First-principles data

[PBE+D3(BJ)] GaIn2P3 [Imm2, no. 44] (remark: doubtful: it includes the strain energy of another functional's geometry): formation energy = -0.26 eV/atom
[vdW-DF2] O8Pt3Rh [P2/m, no. 10]: formation energy = -0.84 eV/atom
[LDA] Nb2WMoS8 [Pmm2] (remark: doubtful: it includes the strain energy of another functional's geometry): formation energy = -1.14 eV/atom
[PET-OMat-S (machine-learned potential)] Ge5Pb3 [P3m1, no. 156] (remark: doubtful: it relaxed to a cell whose proportions differ from the given one's by over 8%): formation energy = 0.20 eV/atom
[rev-vdW-DF2] MoNbS2Se2 [P3m1, no. 156]: formation energy = -0.94 eV/atom
[r2SCAN+rVV10] ordered Mo0.75W0.25S2 [Imm2, no. 44] (remark: doubtful: it includes the strain energy of another functional's geometry): formation energy = -1.04 eV/atom
[SevenNet-0 (machine-learned potential)] AlLa2O6Sc [R-3, no. 148]: formation energy = -3.44 eV/atom
[GGA-PBE] TiW [R-3m] (remark: doubtful: it includes the strain energy of another functional's geometry): formation energy = 0.26 eV/atom